Computed values

crystal; space group; case; theory; remark; result; expt.
Fe₂AsBr; P-6m2; spin-polarized, FM; revTPSS; doubtful: it includes the strain energy of another functional's geometry; formation energy per atom 0.16 eV atom⁻¹; -
AlF3; Pm-3m; +1.5% uniaxial strain along [001]; HSE06@PBE; -; calculated Eg^dir 10.65 eV; unstrained AlF3 (R-3c): band gap 11.0 eV (approximate value)
SnHfO₄; P2₁/c; +3% strain along [001], no Poisson relaxation; PBEsol; -; "wavenumber of the lowest-lying optical phonon at the Brillouin zone centre (negative if imaginary) 90.59 cm-1; average high-frequency dielectric constant 4.680; isotropically averaged refractive index n(λ → ∞) 2.163"; -
Ti₃ZrO₈; P-4m2; -3.6% (110) biaxial strain; GLLB-SC; doubtful; directionally averaged hole effective mass (harmonic mean) 2.210 m_0; -